Formula  Symmetry  Functional  Result
KTlCoI4  P21/m  r2SCAN+U+rVV10  3p-projected electron count per K site in the occupied bands 6.0; DOS-weighted average of E − E$_{VBM}$ over occupied K 3p states -12.79 eV; 6s-projected electron count per Tl site in the occupied bands 2.0; DOS-weighted average of E − E$_{VBM}$ over occupied Tl 6s states -3.83 eV; 6p-projected electron count per Tl site in the occupied bands 0.9; 3d-projected electron count per Co site in the occupied bands 7.4
Nd$_{2}$NCl$_{2}$F  Ibam  r²SCAN  2p-projected electron count per F site in the occupied bands 5.6; DOS-weighted average of E − E$_{VBM}$ over occupied F 2p states -5.74 eV
Ga$_{2}$RhNiSr  I-4m2  r²SCAN  3d-projected electron count per Ni site in the occupied bands 8.9; centroid of the occupied Ni 3d PDOS (E$_{F}$ = 0) -1.77 eV; 4d-projected electron count per Rh site in the occupied bands 8.5; centroid of the occupied Rh 4d PDOS (E$_{F}$ = 0) -2.58 eV; 4s-projected electron count per Ga site in the occupied bands 1.4; centroid of the occupied Ga 4s PDOS (E$_{F}$ = 0) -6.58 eV
Ba2TiO4  I4/mmm  r²SCAN  5p-projected electron count per Ba site in the occupied bands 5.9; DOS-weighted average of E − E$_{VBM}$ over occupied Ba 5p states -10.64 eV; 3d-projected electron count per Ti site in the occupied bands 2.0; DOS-weighted average of E − E$_{VBM}$ over occupied Ti 3d states -2.82 eV; 2p-projected electron count per O site in the occupied bands 5.2; DOS-weighted average of E − E$_{VBM}$ over occupied O 2p states -1.75 eV
InGd$_{3}$  Pm-3m  r²SCAN  5p-projected electron count per In site in the occupied bands 2.5; centroid of the occupied In 5p PDOS (E$_{F}$ = 0) -1.33 eV
UTlNa$_{2}$Cl$_{6}$  R3  r2SCAN+U  6s-projected electron count per Tl site in the occupied bands 2.0; DOS-weighted average of E − E$_{VBM}$ over occupied Tl 6s states -5.07 eV; 6p-projected electron count per Tl site in the occupied bands 0.7; 6d-projected electron count per U site in the occupied bands 1.6; 5f-projected electron count per U site in the occupied bands 3.2; DOS-weighted average of E − E$_{VBM}$ over occupied U 5f states -0.06 eV
Al$_{2}$Ni$_{2}$Mg  P4/mbm  r²SCAN  3d-projected electron count per Ni site in the occupied bands 9.0; centroid of the occupied Ni 3d PDOS (E$_{F}$ = 0) -2.29 eV; 3p-projected electron count per Al site in the occupied bands 2.7; centroid of the occupied Al 3p PDOS (E$_{F}$ = 0) -3.99 eV
ZnCu$_{2}$Y$_{6}$  Immm  r²SCAN  4d-projected electron count per Y site in the occupied bands 2.2; centroid of the occupied Y 4d PDOS (E$_{F}$ = 0) -1.29 eV; 3d-projected electron count per Cu site in the occupied bands 9.7; centroid of the occupied Cu 3d PDOS (E$_{F}$ = 0) -3.44 eV; 3d-projected electron count per Zn site in the occupied bands 9.9; centroid of the occupied Zn 3d PDOS (E$_{F}$ = 0) -6.94 eV
BiScBa  I4/mmm  r2SCAN+rVV10  5p-projected electron count per Ba site in the occupied bands 6.0; centroid of the occupied Ba 5p PDOS (E$_{F}$ = 0) -14.45 eV; 3d-projected electron count per Sc site in the occupied bands 1.8; centroid of the occupied Sc 3d PDOS (E$_{F}$ = 0) -1.34 eV; 6s-projected electron count per Bi site in the occupied bands 1.8; centroid of the occupied Bi 6s PDOS (E$_{F}$ = 0) -11.12 eV
Sc2Ni6Ga  C2/m  r²SCAN  3d-projected electron count per Sc site in the occupied bands 1.9; centroid of the occupied Sc 3d PDOS (E$_{F}$ = 0) -2.31 eV; 3d-projected electron count per Ni site in the occupied bands 8.9; centroid of the occupied Ni 3d PDOS (E$_{F}$ = 0) -1.96 eV; 4s-projected electron count per Ga site in the occupied bands 1.3; centroid of the occupied Ga 4s PDOS (E$_{F}$ = 0) -7.60 eV
HgAuUTe3  Cmcm  r2SCAN+rVV10  5d-projected electron count per Hg site in the occupied bands 10; centroid of the occupied Hg 5d PDOS (E$_{F}$ = 0) -6.37 eV; 5d-projected electron count per Au site in the occupied bands 9.6; centroid of the occupied Au 5d PDOS (E$_{F}$ = 0) -4.56 eV; 6d-projected electron count per U site in the occupied bands 2.7; 5f-projected electron count per U site in the occupied bands 3.0
Mg2NiGa6  C2/m  r²SCAN  3d-projected electron count per Ni site in the occupied bands 8.9; centroid of the occupied Ni 3d PDOS (E$_{F}$ = 0) -2.15 eV; 4s-projected electron count per Ga site in the occupied bands 1.1; centroid of the occupied Ga 4s PDOS (E$_{F}$ = 0) -6.46 eV; 4p-projected electron count per Ga site in the occupied bands 2.4; centroid of the occupied Ga 4p PDOS (E$_{F}$ = 0) -4.02 eV